crystal & symmetry & system & theory & remark & result \\
\hline
(001)Si/SiO$_2$ structure (model no. 3) & - & Si atom (bonded to 4 Si at 2.34 to 2.35 Å; 2.6 Å from the defect's centre; 8.8 Å into the Si from the interface) at interstitial H (charge -1; 8.9 Å into the Si from the interface) in a stack & HSE06 ΔSCF & atoms' shifts narrowly missed their lab check; one small model of the interface; the frozen core made Si's shifts 12% too large in test molecules & change in the same atom's Si 2p binding energy on introducing the defect -0.62 eV \\
α-quartz SiO$_2$ & P3$_2$21 & N$_{\mathrm{O}}$ center, in its lowest form at each charge & DD-r2SCAN & not checked against measurements & trap level E$_t$ − E$_v$ (0/1+) 3.06 eV; pressure coefficient of the (+1/0) transition level relative to the valence band maximum -2 meV/GPa; pressure coefficient of E$_C$ − ε(+1/0) 131 meV/GPa \\
gaseous WF2Cl & - & name: chlorodifluorotungsten & ωB97M-V//ωB97X-D3(BJ) & - & E(anion//anion) − E(anion//neutral) -0.04 eV \\
Si-N bond breaking in silicon nitride (modeled by the cluster Si(NHSiH$_3$)$_2$F-NHSiH$_3$) by an aqueous F⁻/NH$_4$⁺ etchant & - & 3 further explicit waters, etchant at 1 mol/L, its parts already together, associative path & LC-ωPBE-D3(BJ)/SMD//B3LYP-D4 & this method missed its lab check; ωB97M-V's Si-N barriers are far below those from measured etch rates & Gibbs free energy barrier at 25 °C (largest rise from the reactants or any preceding minimum) 49.6 kJ/mol; log10(k$_{Eyring}$/s⁻¹) per bond at 25 °C with 1 mol/L pre-associated etchant 4.1 \\
NH$_3$ on the (10$\bar{1}$5) surface of ruthenium & - & - & RPBE//rev-vdW-DF2 & the same calculation in rev-vdW-DF2 missed its lab check on binding energies & harmonic Gibbs free energy of adsorption at 10 Pa and 200 °C 0.26 eV; harmonic Gibbs free energy of adsorption at 10 Pa and 300 °C 0.47 eV; harmonic Gibbs free energy of adsorption at 10 Pa and 400 °C 0.68 eV \\
adsorbate-free W(110) & - & surface W atom (bonded to 10 W, and to Cl of the adsorbate; level with the adsorbate-free surface's top heavy atom; one of 4 alike) beside reacted BCl3 (split into BCl (on W) and 2 × Cl (on W)), coverage 0.88 per nm² & r2SCAN+rVV10 & other products may be lower & shortest W–W bond length 2.66 Å; longest W–W bond length 3.18 Å; W(surface)-Cl(adsorbate) bond distance 2.46 Å \\
gaseous Fe(iPr-amd)2 & - & iPr-amd: N,N'-diisopropylacetamidinato & r2SCAN-D4//PBE0-D3(BJ) & - & E(S=1) − E(S=2) 41.4 kJ/mol \\
the gas-phase reaction LaCl3(NHMe2) → LaCl3 + HNMe2 & - & - & ωB97M-V//PBE0-D3(BJ) & not checked against measurements & bond dissociation enthalpy at 298 K 135.4 kJ/mol; Gibbs energy change on reaction at 298 K and 1 bar 87 kJ/mol; Gibbs energy change on reaction at 500 K and 1 bar 52 kJ/mol; Gibbs energy change on reaction at 700 K and 1 bar 18 kJ/mol \\